Calculated properties

According to the Bethe-Salpeter equation for an X-ray absorption spectrum (on r2SCAN's bands), LiBH$_4$ (F-43m, cubic) has a cross-section at the first peak of the Li K edge by the Bethe-Salpeter equation of 28.18 Mb.

At the the Bethe-Salpeter equation for an X-ray absorption spectrum (on r2SCAN's bands) level, Rb$_2$LiAlF$_6$ (P6$_3$mc, hexagonal) shows a cross-section at the first peak of the Li K edge by the Bethe-Salpeter equation of 19.2 Mb.

According to the Bethe-Salpeter equation for an X-ray absorption spectrum (on r2SCAN's bands), Li(H2S)(SH) (C2/m) has a cross-section at the first peak of the Li K edge by the Bethe-Salpeter equation of 6.700 Mb.

According to the Bethe-Salpeter equation for an X-ray absorption spectrum (on r2SCAN's bands), NaCl-type LiH has a cross-section at the first peak of the Li K edge by the Bethe-Salpeter equation of 8.150 Mb.